DFT results

compound & space group & case & theory & result \\
\hline
(100)-oriented ZrPd2Cu surface & Pmmn, no. 59 & 6.8 Å thick film & DFT (PBEsol) & work function 4.31 eV \\
(11-20)-oriented SrIr2CuGa4 surface & R-3m, no. 166 & 10.6 Å thick film & DFT (r2SCAN) & surface energy 1.07 J/m2 \\